{"compound": "Y2Sc2Ge2N", "space_group": "I4/mmm, no. 139", "system": "(100) surface, 6.4 Å thin film", "method": "r2SCAN", "average distance from each atom to its closest neighbor [angstrom]": 2.475, "film thickness (nucleus to nucleus) [angstrom]": 4.582, "shortest interatomic distance d_min [angstrom]": 2.149}